compound; space group; measured; theory; result
Heusler InMnNi2; -; -; r2SCAN meta-GGA; "crystallographic density D_x 8.69 g/cc; ΔE vs. competing phases 51 meV per atom; cohesive energy (E_coh) 3.93 eV/atom; total DOS at the Fermi energy 0.86 per eV per atom"
HgMo2Te4; P-6m2; -; r²SCAN+rVV10; "crystallographic density D_x 8.13 g/cc; ΔE vs. competing phases 17 meV per atom; cohesive energy (E_coh) 3.50 eV/atom"
CdZnSeS; Pmn21; -; r2SCAN meta-GGA; "crystallographic density D_x 5.00 g/cc; ΔE vs. competing phases 37 meV per atom; cohesive energy (E_coh) 2.84 eV/atom"
GaV5C2; Immm; -; r2SCAN meta-GGA; "crystallographic density D_x 6.39 g/cc; ΔE vs. competing phases 48 meV per atom; cohesive energy (E_coh) 5.66 eV/atom; total DOS at the Fermi energy 0.39 per eV per atom"
tetragonal barium peroxide; -; density = 5.43 g/cm³ (tetragonal); r²SCAN+rVV10; "crystallographic density D_x 5.73 g/cc; ΔE vs. competing phases -208 meV per atom; cohesive energy (E_coh) 4.78 eV/atom"
Ga3Pt; Cmcm; -; r2SCAN meta-GGA; "crystallographic density D_x 9.59 g/cc; ΔE vs. competing phases 65 meV per atom; cohesive energy (E_coh) 3.96 eV/atom; total DOS at the Fermi energy 0.25 per eV per atom"
CdBa2S2F2; P4_2/nmc; -; r2SCAN meta-GGA; "crystallographic density D_x 4.98 g/cc; ΔE vs. competing phases 17 meV per atom; cohesive energy (E_coh) 4.54 eV/atom"
SrCa2O6; C2/c; -; r2SCAN meta-GGA; "crystallographic density D_x 3.62 g/cc; ΔE vs. competing phases 16 meV per atom; cohesive energy (E_coh) 4.68 eV/atom"
K2S; P-6; "K2S (Fm-3m): cohesive energy = 2.89 eV per atom (experimental atomization energy per formula unit); K2S (fluorite, Fm-3m): density = 1.81 g/cm³ (pycnometric)"; r²SCAN+rVV10; "crystallographic density D_x 1.98 g/cc; ΔE vs. competing phases 47 meV per atom; cohesive energy (E_coh) 2.86 eV/atom"
SrHg4O5; I4/m; -; r2SCAN meta-GGA; "crystallographic density D_x 10.71 g/cc; ΔE vs. competing phases 148 meV per atom; cohesive energy (E_coh) 2.62 eV/atom; total DOS at the Fermi energy 0.14 per eV per atom"
Zn3LaAs3; P-3m1; -; r2SCAN meta-GGA; "crystallographic density D_x 5.90 g/cc; ΔE vs. competing phases 52 meV per atom; cohesive energy (E_coh) 3.09 eV/atom; total DOS at the Fermi energy 0.18 per eV per atom"
Y2Gd5CaN8; I4/mmm; -; r2SCAN meta-GGA; "crystallographic density D_x 7.65 g/cc; ΔE vs. competing phases 29 meV per atom; cohesive energy (E_coh) 5.98 eV/atom; total DOS at the Fermi energy 0.24 per eV per atom"
Ta3Ti9KC8O6; P31m; -; r2SCAN meta-GGA; "crystallographic density D_x 5.88 g/cc; ΔE vs. competing phases 57 meV per atom; cohesive energy (E_coh) 7.08 eV/atom; total DOS at the Fermi energy 0.21 per eV per atom"
Ta4SbS; P4mm; -; r2SCAN meta-GGA; "crystallographic density D_x 13.14 g/cc; cohesive energy (E_coh) 6.64 eV/atom; total DOS at the Fermi energy 0.501 per eV per atom"
Ta3Co2Ir9Zn4; Cmmm; -; r2SCAN meta-GGA; "crystallographic density D_x 17.25 g/cc; ΔE vs. competing phases 72 meV per atom; cohesive energy (E_coh) 6.21 eV/atom; total DOS at the Fermi energy 0.35 per eV per atom"
InBiOF4; P2_1/c; -; r²SCAN+rVV10; "crystallographic density D_x 7.25 g/cc; cohesive energy (E_coh) 4.12 eV/atom"